DFT results

| formula | space group | case | method | remark | result |
|---|---|---|---|---|---|
| Rh₂MoW₃ | Fmm2 | - | PET-MAD-S 1.6 (machine-learned potential) | - | shear modulus (Hill average) 76.29 GPa; Young's modulus (Hill average) 209.0 GPa; Poisson's ratio (Hill average) 0.370; longitudinal speed of sound in a polycrystal 4.964 km/s; transverse speed of sound in a polycrystal 2.256 km/s; elastic Debye temperature 302.1 K |
| ZnSe | P6₃/mmc | - | WC | doubtful: it includes the strain energy of another functional's geometry | energy relative to the zinc blende structure 270.2 meV/atom |
| InCuTiZr | P4mm | - | DFT-PBEsol | - | bulk modulus 118 GPa |
| SnH₄ | C2/c | at 1 gigapascals | HSE06+D3 | - | longest distance from H to its first shell of neighbours 1.703 Å |
| Pt₃CoO₆ | Cmmm | at 4 gigapascals | PBEsol+DMFT | not the ground state | largest lasting moment of a d shell in the paramagnet 2.905 μB; largest instantaneous moment of a d shell 2.925 μB |
| Ni₂Pt₃Ru | P3m1 | with the lattice vectors of RuCo₃Ni₂ | DFT-PBEsol | - | magnetic moment 0.20 μB per atom |
| Pb₃PtLa | I4mm | - | PET-OMAD-S (machine-learned potential) | - | formation energy -0.32 eV per atom |
| Ru₆VW | P-6m2 | - | DFT-r2SCAN | - | density 12.68 g/cm³; mean distance to the nearest neighbour 2.652 Å; lattice constant a 5.446 Å; lattice constant c 4.287 Å; mean distance from the V site to its 12 nearest neighbours 2.680 Å |
| AlAuI₄ | I-4 | - | r2SCAN+D3(BJ) | - | volume 38.1 Å³ per atom |
| MgNaAsO₄ | I-4 | - | TASK | - | calculated band gap 6.48 eV |
| Sr₂SSe | R-3m | - | DFT (LDA) | - | calculated band gap 2.14 eV |
| RuZrN | P4/nmm | - | MACE-MPA-0 (machine-learned potential) | - | shear modulus (Hill average) 92.33 GPa; Young's modulus (Hill average) 245.6 GPa; elastic constant C11 329.3 GPa; elastic constant C12 201.2 GPa; elastic constant C13 192.2 GPa; elastic constant C33 339.2 GPa |
| Pt₅Mn | Cmmm | - | DFT-HSE06 | without LO-TO splitting | highest zone-center phonon 220 cm⁻¹ |
| SnTaTiHf | P4mm | - | PET-OMat-S (machine-learned potential) | - | formation energy -0.22 eV per atom |
| Fe2CuPt | P4/mmm | - | MACE-MPA-0 (machine-learned potential) | - | volume 13.1 Å³ per atom |
| Ga3B2As4Sb | R3m | - | DFT-PBEsol | - | bulk modulus 83 GPa |
| Mn₄PtCo₃ | Im-3m | - | MS0 | - | formation energy -0.35 eV per atom |
| In4NSb3 | Pmm2 | - | DFT-PBEsol | without LO-TO splitting | highest zone-center phonon 465 cm⁻¹ |
| Si₅C₃ | R3m | +1% uniaxial deformation along [0001] | DFT-r2SCAN | - | lattice constant a 3.162 Å; lattice constant c 34.60 Å; density 2.934 g/cm³; mean distance to the nearest neighbour 1.893 Å; shortest distance from C to its first shell of neighbours 1.643 Å; longest distance from C to its first shell of neighbours 1.928 Å |
| CrTiAg₂S₄ | P2/m | with the lattice vectors of Na₂TiCrS₄ | DFT-r2SCAN | - | mean distance to the nearest neighbour 2.558 Å; mean distance from the Ag site to its 6 nearest neighbours 2.810 Å |
| HfTlRbF₆ | P312 | - | DFT-r2SCAN | - | density 5.029 g/cm³; mean distance to the nearest neighbour 2.186 Å; lattice constant a 6.555 Å; mean distance from the Rb site to its 6 nearest neighbours 2.864 Å |
| Ga₄PN₂Sb | P-4m2 | - | MACE-MPA-0 (machine-learned potential) | - | bulk modulus 68 GPa |
| InRhMn₂ | F-43m | - | mBEEF | not the ground state | formation energy -0.27 eV per atom |
| Ag₅Nb | P4/mmm | - | DFT-PBEsol | without LO-TO splitting | highest zone-center phonon 194 cm⁻¹ |